We ran r²SCAN on ScTaP in Pnma and found that its mean force-constant self-term for Sc is 142 N/m, its mean force-constant self-term for Ta is 284 N/m and its mean force-constant self-term for P is 181 N/m.

We ran r²SCAN on ZnGaAlS4 in I-4 and found that its highest longitudinal piezoelectric constant e is 0.16 C m⁻², its highest longitudinal piezoelectric charge constant d is 1.8 pC/N, its maximum piezoelectric strain constant in shear is 3.8 pC/N, its absolute value of the hydrostatic piezoelectric charge coefficient is 0.0 pC/N, its maximum longitudinal piezoelectric voltage coefficient is 25.7 mV m/N and its largest squared electromechanical coupling coefficient for thickness vibration is 0.3 %.

When KHg2(SO3)Cl3 in Cmc21 is calculated with HSE, the ε_inf is 3.16, the index of refraction is 1.78, the n_max − n_min is 0.101, the normal-incidence reflectance below the band gap is 0.078 and the electronic polarisability is 21.1 Å³ per formula unit.

We ran r²SCAN on La6MoO12 in R-3 (at 300 kelvin) and found that its wavenumber below which vibrational modes carry 50% of the heat current is 46 1/cm and its wavenumber below which vibrational modes carry 90% of the heat current is 131 1/cm.

When BaAgNbSe4 in P21/m is calculated with r2SCAN and r2SCAN+rVV10 (remark: has imaginary modes), the ε_inf is 6.57, the index of refraction is 2.56, the n_max − n_min is 0.187, the normal-incidence reflectance below the band gap is 0.192, the electronic polarisability is 31.1 Å³ per formula unit and the highest polar longitudinal optical phonon frequency is 351 1/cm.

When NaAlP2S6 in Fdd2 is calculated with r²SCAN, the highest longitudinal piezoelectric constant e is 0.11 C m⁻², the highest longitudinal piezoelectric charge constant d is 5.3 pC/N, the maximum piezoelectric strain constant in shear is 9.7 pC/N, the absolute value of the hydrostatic piezoelectric charge coefficient is 1.6 pC/N, the maximum longitudinal piezoelectric voltage coefficient is 95.0 mV m/N and the largest squared electromechanical coupling coefficient for thickness vibration is 0.3 %.

When free holes in AgPdAuF6 in P42nm is calculated with r2SCAN+SOC (remark: The undoped crystal's own electrons and holes change the coefficient by 10 μV/K or more up to 10¹⁸ per cm³ at 300 K, up to 10²⁰ at 600 K and up to 10²¹ at 900 K, and the second set's often at heavier doping and lower temperature too. Those values, of which some even have their sign reversed, hang on the gap, and on giving electrons and holes the same relaxation time. r2SCAN usually makes a gap too narrow. HSE06 gives these bands a gap of 1.04 eV; The holes are so heavy that they may hop rather than move in bands, which the calculation assumes), the S (600 K, doping 1e+18 cm⁻³) is -341 uV/K, the S (600 K, doping 1e+19 cm⁻³) is -222 uV/K, the S (600 K, doping 1e+20 cm⁻³) is 358 uV/K and the S (600 K, doping 1e+21 cm⁻³) is 230 uV/K.

We ran r2SCAN+rVV10 on orthorhombic PbO (at 300 kelvin) and found that its median MFP of heat-carrying phonons is 19 nm, its median group velocity vg of the heat carriers is 1.6 km/s and its median relaxation time of heat-carrying phonons is 12 ps.

When SrCaMgAs2 in Cmc21 is calculated with r2SCAN+rVV10, the root-mean-square displacement of Sr along one axis at 298 K is 0.113 Å, the root-mean-square displacement of Ca along one axis at 298 K is 0.100 Å, the root-mean-square displacement of Mg along one axis at 298 K is 0.100 Å and the root-mean-square displacement of As along one axis at 298 K is 0.095 Å.

We ran r²SCAN on Si5O(PO4)6 in R-3 and found that its mean linear expansion coefficient α at 1000 K is 6.4 ppm/°C and its mean linear expansion coefficient α at 1300 K is 6.6 ppm/°C.

We ran r2SCAN+U on ZnNiGeO4 in P4122 and found that its frequency of the highest phonon mode is 727 1/cm, its ⟨ωph⟩ is 385 1/cm, its Debye temperature from the mean lattice vibrational frequency is 738 K, its largest phonon DOS gap is 0 1/cm, its ZPE is 71.6 meV per atom and its specific heat capacity at constant volume cV (T = 298 K) is 0.496 J/g·K.

When CaBiO2F in P21/m is calculated with r²SCAN, the ε(0) is 11.2.

We ran r²SCAN on Y3BiRu4O14 in R-3m and found that its square root of the c-axis mean-square displacement (MSD) of Y at 298 K is 0.086 Å, its rms displacement of Y perpendicular to c at 298 K is 0.076 Å, its square root of the c-axis mean-square displacement (MSD) of Bi at 298 K is 0.057 Å, its rms displacement of Bi perpendicular to c at 298 K is 0.092 Å, its square root of the c-axis mean-square displacement (MSD) of Ru at 298 K is 0.053 Å and its rms displacement of Ru perpendicular to c at 298 K is 0.052 Å.

We ran r²SCAN on In2TeO6 in P321 (at 300 kelvin) and found that its frequency ω at which the normalized cumulative κL of 100 nm grains reaches 50% is 69 1/cm and its frequency ω at which the normalized cumulative κL of 100 nm grains reaches 90% is 174 1/cm.

We ran r²SCAN on AlB2-type MnB2 (at 300 kelvin) and found that its wavenumber below which vibrational modes carry 50% of the heat current is 137 1/cm and its wavenumber below which vibrational modes carry 90% of the heat current is 479 1/cm.

We ran r2SCAN+SOC on electrons as charge carriers in AuAsSe in Pca21 (remark: The undoped crystal's own electrons and holes change the coefficient by 10 μV/K or more up to 10¹⁸ per cm³ at 600 K and up to 10¹⁹ at 900 K, and the second set's often at heavier doping and lower temperature too. Those values hang on the gap, and on giving electrons and holes the same relaxation time. r2SCAN usually makes a gap too narrow. HSE06 gives these bands a gap of 0.71 eV) and found that its (S²σ/τ)_max at T = 600 K subject to abs(S) ≥ 100 μV/K is 14 ×10¹⁰ W/(m K² s) and its (S²σ/τ)_max at T = 900 K subject to abs(S) ≥ 100 μV/K is 29 ×10¹⁰ W/(m K² s).

When SrMgGe in Pnma is calculated with r2SCAN+SOC (remark: The undoped crystal's own electrons and holes change the coefficient by 10 μV/K or more up to 10¹⁹ per cm³ at 600 K and up to 10²⁰ at 900 K, and the second set's often at heavier doping and lower temperature too. Those values, of which some even have their sign reversed, hang on the gap, and on giving electrons and holes the same relaxation time. r2SCAN usually makes a gap too narrow. HSE06 gives these bands a gap of 0.35 eV), the intrinsic σ/τ along the a axis at 300 K is 0.0052 ×10¹⁸ per Ω m s, the intrinsic σ/τ along the a axis at 600 K is 0.23 ×10¹⁸ per Ω m s, the intrinsic σ/τ along the a axis at 900 K is 1.2 ×10¹⁸ per Ω m s, the intrinsic electrical conductivity in the b direction divided by the relaxation time at 300 K is 0.015 ×10¹⁸ per Ω m s, the intrinsic electrical conductivity in the b direction divided by the relaxation time at 600 K is 0.56 ×10¹⁸ per Ω m s and the intrinsic electrical conductivity in the b direction divided by the relaxation time at 900 K is 2.5 ×10¹⁸ per Ω m s.

When AgBiW2O8 in I-4 is calculated with r²SCAN, the average phonon frequency of the Ag atoms is 89 1/cm, the average phonon frequency of the Bi atoms is 81 1/cm, the average phonon frequency of the W atoms is 185 1/cm and the average phonon frequency of the O atoms is 434 1/cm.

We ran r²SCAN on Sr2Cu2TeSeF2 in P4mm and found that its formation energy from the elements is -2.18 eV per atom.

We ran HSE06+SOC on holes in Ba3GeO4 in Pmn21 and found that its S (300 K, doping 1e+18 cm⁻³) is 552 uV/K, its S (300 K, doping 1e+19 cm⁻³) is 355 uV/K, its S (300 K, doping 1e+20 cm⁻³) is 172 uV/K and its S (300 K, doping 1e+21 cm⁻³) is 58 uV/K.

When Ba2LaAlTe5 in Cmc21 is calculated with r2SCAN+rVV10 (remark: without LO-TO splitting), the highest Γ-point phonon frequency is 344 1/cm.

When YAl3N4 in Cm is calculated with r²SCAN, the ε_inf is 5.02, the lattice contribution to the static dielectric constant is 5.31, the index of refraction is 2.24, the n_max − n_min is 0.074, the normal-incidence reflectance below the band gap is 0.146 and the electronic polarisability is 13.4 Å³ per formula unit.

When ordered Cd0.2Zn0.8Te in P3m1 is calculated with r2SCAN+rVV10, the shortest Zn–Te distance is 2.63 Å and the shortest Cd–Te distance is 2.77 Å.

When ordered Ge0.5Si0.5 in C2/m (at 300 kelvin) is calculated with r²SCAN, the wavenumber below which vibrational modes carry 50% of the heat current is 53 1/cm and the wavenumber below which vibrational modes carry 90% of the heat current is 113 1/cm.